Simulation summary

r2SCAN meta-GGA gives a Zn atom (with a share of the trapped electrons; neighbours O at 1.90 and 2.09 Å; nearest metal Zn at 2.62 Å; 1.56 Å from the defect) at an O vacancy (charge 0; the missing O was bonded to 1 Ga and 3 Zn; nearest metals Zn at 1.6 Å, Zn at 1.6 Å, Zn at 1.9 Å, Ga at 2.2 Å and Ga at 3.2 Å) in amorphous gallium-zinc oxide (1:1 Ga:Zn) (remark: not checked against measurements; a learned potential made the glass; with the core hole its sign may differ) an initial-state Zn 1s binding-energy shift (relative to its element's mean in the defect-free film) of 1.20 eV and an initial-state Zn 1s binding-energy shift (relative to the same atom without the defect) of 0.58 eV. r2SCAN meta-GGA predicts that a Zn atom (bonded to 4 O; 3.12 Å from the defect) at interstitial H (charge -1; as H on metal; nearest metals Ga at 1.6 Å, Zn at 1.9 Å, Zn at 3.1 Å, In at 3.2 Å and In at 3.3 Å) in amorphous indium gallium zinc oxide with an atomic ratio of In:Ga:Zn = 2:1:3 (remark: not checked against measurements; a learned potential made the glass; usually not the lowest form at this charge; includes a lasting rearrangement of the glass; without the cell's charged background, about 0.2 eV higher per unit of positive charge; with the core hole its sign may differ) has an initial-state Zn 1s binding-energy shift (relative to its element's mean in the defect-free film) of -0.21 eV and an initial-state Zn 1s binding-energy shift (relative to the same atom without the defect) of 0.16 eV. r2SCAN meta-GGA gives a Zn atom (bonded to 3 O; 3.34 Å from the defect) at an O vacancy with one H 2.9 Å away (charge -1; as H on metal; the missing O was bonded to 1 Ga and 2 Zn; the metals nearest to the vacant site are Ga at 1.5 Å, Zn at 1.7 Å, Zn at 1.8 Å, Zn at 2.7 Å and Ga at 3.3 Å) in amorphous indium gallium zinc oxide with an atomic ratio of In:Ga:Zn = 1:3:6 (remark: not checked against measurements; a learned potential made the glass; metals trap two of the electrons, and in HSE06 such forms are almost never as stable as charge +1; without the cell's charged background, about 0.2 eV higher per unit of positive charge; with the core hole its sign may differ) an initial-state Zn 1s binding-energy shift (relative to its element's mean in the defect-free film) of 0.60 eV and an initial-state Zn 1s binding-energy shift (relative to the same atom without the defect) of -0.06 eV. r2SCAN meta-GGA gives a Zn atom (bonded to 4 O; 3.69 Å from the defect) at an O vacancy holding one H (charge +1; as H on metal; the missing O was bonded to 1 In and 3 Zn; nearest metals Zn at 2.0 Å, Zn at 2.2 Å, In at 2.6 Å, Zn at 2.7 Å and Zn at 3.2 Å) in amorphous indium-zinc oxide (1:5 In:Zn) (remark: not checked against measurements; a learned potential made the glass; without the cell's charged background, about 0.2 eV higher per unit of positive charge; with the core hole its sign may differ) an initial-state Zn 1s binding-energy shift (relative to its element's mean in the defect-free film) of -0.30 eV and an initial-state Zn 1s binding-energy shift (relative to the same atom without the defect) of -0.05 eV. r2SCAN meta-GGA gives a Zn atom (bonded to 4 O; 2.42 Å from the defect) (the lower in shift of 2 such) at interstitial H (charge +1; as a hydroxyl; nearest metals Ga at 2.2 Å, Zn at 2.4 Å, Zn at 2.4 Å, Zn at 2.5 Å and In at 2.7 Å) in amorphous InGaZnO4 (cooled at 3 K/ps) (remark: not checked against measurements; a learned potential made the glass; without the cell's charged background, about 0.2 eV higher per unit of positive charge; with the core hole its sign may differ) an initial-state Zn 1s binding-energy shift (relative to its element's mean in the defect-free film) of -0.10 eV and an initial-state Zn 1s binding-energy shift (relative to the same atom without the defect) of 0.24 eV. r2SCAN meta-GGA gives a Zn atom (bonded to 4 O; 2.59 Å from the defect) at interstitial H (charge -1; as a hydroxyl; nearest metals In at 2.5 Å, Zn at 2.5 Å, Zn at 2.6 Å, Zn at 2.6 Å and Zn at 2.7 Å) in amorphous indium-zinc oxide (1:3 In:Zn) (remark: not checked against measurements; a learned potential made the glass; it may ionize in a larger cell; metals trap two of the electrons, and in HSE06 such forms are almost never as stable as charge +1; includes a lasting rearrangement of the glass; without the cell's charged background, about 0.2 eV higher per unit of positive charge; with the core hole its sign may differ) an initial-state Zn 1s binding-energy shift (relative to its element's mean in the defect-free film) of 0.38 eV and an initial-state Zn 1s binding-energy shift (relative to the same atom without the defect) of -0.07 eV.